interstitial O near the interface of amorphous HfO2 on amorphous In3GaZn2O8, 0.5 Å into the amorphous In3GaZn2O8 from interface 2, bonded to 1 Hf + 1 O + 2 Zn at charge 0, bonded to 2 Hf + 1 Zn at charge -2 by hybrid DFT (HSE06) (remark: one site in one model; the defect moves or rebonds away from this site; this method missed its lab check) => isotropic O-17 hyperfine coupling of the atom with the most spin (charge state -1) -38.8 MHz